According to rev-vdW-DF2, the reaction MoO₂(CH₃)I* + H* → MoO₂I* + CH₄* on the Mo(111) surface (remark: this method puts whole depositions too far uphill; a pose with a barely broken bond is lower) has a reaction energy with each species adsorbed separately of 0.07 eV. According to rev-vdW-DF2, the reaction Al(CH3CH(CH2)CH3)(dmap)* → Al(dmap)* + CH3CH(CH2)CH3* on Al/Cu-terminated θ-CuAl2(101) (dmap: 1-dimethylamino-2-propoxide) (remark: this method puts whole depositions too far uphill) has a reaction energy with each species adsorbed separately of 0.13 eV. According to RPBE//rev-vdW-DF2, the reaction RuF* → Ru* + F* on Al/Ru-terminated RuAl(110) (remark: this method puts whole depositions too far uphill) has a reaction energy with each species adsorbed separately of 0.47 eV. At the rev-vdW-DF2 level, the decomposition of MoO* to Mo* and O* on the (110) surface of Mo₃Si, Si-terminated and precovered with 14.8 Si per nm² (A = 1.35 nm²) (remark: this method puts whole depositions too far uphill; the surface itself rearranges; an adsorbed state may be short-lived; the layer has a lower arrangement that the search missed) shows a reaction energy with each species adsorbed separately of -0.65 eV. At the RPBE//rev-vdW-DF2 level, the elementary step CHCHCHCHC* + * → CCHCHCHC* + H* on Mo₅Si₃(110) with Si termination (remark: not checked against measurements) shows a reaction energy with each species adsorbed separately of -0.17 eV. According to rev-vdW-DF2//r²SCAN+rVV10, the etch step (*N)2(*NH)GaF → the surface without it + GaF(g) (GaF leaving; once the site has reacted with 1 HF) on adsorbate-free GaN(10-10) (in-plane cell area of 0.99 nm²) (remark: not checked against measurements) has a ΔE_r (final state: separated products) of 5.76 eV and an E_des of the gaseous product of 2.50 eV. At the rev-vdW-DF2 level, the reaction RuCl2* → RuCl* + Cl* on Ru/Si-terminated CsCl-type RuSi(110) precovered with 14.4 Si per nm² (0.97 nm² cell) (remark: this method puts whole depositions too far uphill; the surface itself rearranges; an adsorbed state may be short-lived) shows a reaction energy with each species adsorbed separately of -0.64 eV. At the optB88-vdW//rev-vdW-DF2 level, the elementary step HfF₄* + H* → HfF₃* + HF* on HfSi(210) with Si termination (b < c < a setting) (remark: this method puts whole depositions too far uphill) shows a reaction energy with each species adsorbed separately of 1.87 eV. According to RPBE//r²SCAN+rVV10, the reaction I* + H* → HI(g) (recombinative desorption) at facing atoms of two dimer rows (Ge-I and Sn-H) on otherwise H-saturated Ge(001)(2×1) (surface supercell of 2.56 nm²) (remark: not checked against measurements) has a reaction energy to the adsorbed products, before desorption of 1.87 eV. According to r²SCAN+rVV10//rev-vdW-DF2, the reaction Ta(NH2)Cp2* → Ta(NH2)(Cp)* + (Cp)* on N-terminated ε-TaN(10-11) (remark: this method puts whole depositions too far uphill) has a reaction energy with each species adsorbed separately of -1.15 eV. At the r²SCAN on r²SCAN+rVV10 geometries level, the reaction Si-C + H2S → Si-SH + H-C of one molecule with one Si-C bond in a-SiOCN (11 at.% H, Si₄₀O₄₀N₁₈C₁₀H₁₄ supercell) (2.03 Å Si–C bond, the one site taken for a low TS, attacked Si neighbours 1 O, 1 N and 2 C, leaving C neighbours 4 Si, 99°, 115° and 116° to the bond) (remark: the same calculation in r2SCAN+rVV10 missed its lab check on reaction energies; the glass is a bond-switching model) shows an energy of the product minus that of the free molecule plus the empty glass of 0.57 eV. According to RPBE//rev-vdW-DF2, the reaction Si₃H₈* + Cl* → SiH₃SiH₂SiH₂* + HCl* on Si-terminated NiSi₂(111) precovered with 8.7 Cl per nm² (A = 1.15 nm²) (remark: not checked against measurements; the surface itself rearranges; the layer rearranges into a higher form than its reference, and a lower one may exist) has a reaction energy with each species adsorbed separately of 0.89 eV. According to rev-vdW-DF2, CHC(O)CC(CH)O(a) → CHC(O)CCO(a) + CH(a) on the iridium (100) surface (remark: not checked against measurements) has a reaction energy with each species adsorbed separately of -0.16 eV. According to r²SCAN+rVV10, the reaction H2S → SH* + H* (dissociative adsorption) on clean (100) surface of TiN (surface supercell of 1.16 nm²) (remark: not checked against measurements) has an energy of the product at the best site found, relative to the separated reactants of -1.14 eV. According to rev-vdW-DF2, the reaction Rh(C2H4)2(acac)* + O* → Rh(CH3C(O)CHC(CH2)O)(C2H4)2* + OH* on Rh(100) (acac: acetylacetonate) (remark: this method puts whole depositions too far uphill) has a reaction energy with each species adsorbed separately of -0.53 eV. At the optB88-vdW//rev-vdW-DF2 level, the reaction Hf(N(CH3)2)2(NH3)(Cp)* → Hf(N(CH3)2)(NH3)(Cp)* + N(CH3)2* on Hf/N-terminated HfN(100) (remark: this method puts whole depositions too far uphill) shows a reaction energy with each species adsorbed separately of 0.08 eV.